First-principles data

Au2IrZn5 (100) surface (I4/mmm), slab thickness = 8.0 Å by MACE-MPA-0 (machine-learned potential) (remark: doubtful: the cells may differ in a second way, such as a distortion that only some of them made, so their differences needn't come from the stated change) => specific surface energy 1.01 J/m²
K3Ag3Sb2 (R-3m), neutral Ag vacancy, 32-atom cell by HSE06 hybrid DFT (remark: doubtful: a hybrid seldom loses a moment, so this one has probably kept a false state from its start) => computed largest spacing between adjacent energy levels near the Fermi level 1.089 eV, computed HOMO-LUMO energy gap ΔE_HL 0.000 eV, net spin magnetisation per cell 0.000 μ_B, max. atomic spin moment m_s 0.000 μ_B